| formula | space group | functional | narrowing of the bands at the Fermi level by G0W0 from r2SCAN [%] | occupied bandwidth by G0W0 from r2SCAN [eV] | quasiparticle weight Z at the Fermi level by G0W0 from r2SCAN |
|---|---|---|---|---|---|
| KSr3Ti2Ta2O12 | P-4m2 | G0W0 from r²SCAN | 9 | 0.35 | 0.56 |
| HfF3 | Pm-3m | G0W0 from r²SCAN | 18 | 0.70 | 0.47 |
| KCa3N12 | P6/mmm | G0W0 from r²SCAN | 7 | 1.72 | 0.56 |
| Li2BaBiF6 | Fm-3m | G0W0 from r²SCAN | 12 | 0.81 | 0.55 |